Crystal, Space group, System, Functional, Result, measured
LiNbPtHg, F-43m, -, DFT-HSE06, "calculated direct gap Eg,dir 1.324 eV", -
ScIn2N3, P3m1, +1% isotropic strain within the (0001) plane, DD-RSH-CAM, "calculated direct gap Eg,dir 1.524 eV", -
GaIn2P3, Imm2, -, DFT-PBEsol, "calculated direct gap Eg,dir 0.808 eV", -
HfAuGa, F-43m, -, DFT-HSE06, "calculated direct gap Eg,dir 1.323 eV; isotropic shear modulus μ (Hill approximation) 62.31 GPa; aggregate Young's modulus Y (VRH) 162.2 GPa; elastic stiffness coefficient c11 191.9 GPa; elastic stiffness coefficient c12 108.4 GPa; elastic stiffness coefficient c44 81.50 GPa", -
Si4C3Ge, I-42m, at 7.5 GPa, r2SCAN0, "calculated direct gap Eg,dir 1.549 eV", -
LuMgPO, R-3m, -, PBEsol+D3(BJ), "calculated direct gap Eg,dir 1.741 eV", -
Cu2CdSiSe2Te2, C2, -, HISS+SOC, "calculated direct gap Eg,dir 1.698 eV; reciprocal of the direction-averaged inverse hole effective mass 0.258 m_0", -
BiSb3P4Se4, P1, constrained to the BiSb3P4S4 lattice, rVV10, "calculated direct gap Eg,dir 0.644 eV", -
β-oxalic acid (C2H2O4), -, -, HSE06+D3(BJ), "calculated direct gap Eg,dir 5.332 eV", -
Al7P4Sb3, R3m, -, DFT-HSE06, "calculated direct gap Eg,dir 1.133 eV", -
LuYTa2O8, P2, constrained to the LaYTa2O8 lattice, DFT-HSE06, "calculated direct gap Eg,dir 5.997 eV", -
InGaB2N4, I-42m, +0.8% biaxial strain in the (110) plane, vdW-DF2, "calculated direct gap Eg,dir 1.435 eV", -
2H-chromium disulfide, -, sheared by +3.6% between the [11-20] and [0001] axes, HSE06+D3, "calculated direct gap Eg,dir 1.422 eV; E_strained − E_unstrained 0.249 meV per atom; tangential stress 0.134 GPa", -
seleninyl fluoride, Pca21, -, rVV10, "calculated direct gap Eg,dir 3.612 eV", -
L-Mg2NF, -, pressurized to 5 GPa, vdW-DF-C09, "calculated direct gap Eg,dir 2.245 eV", -
MgSiO3, R32, at 2 GPa, DFT-r2SCAN, "calculated direct gap Eg,dir 6.434 eV", "MgSiO3 (enstatite, Pbca) at ambient pressure: band gap = 8.8 eV (300 K, normal-incidence specular reflectance)"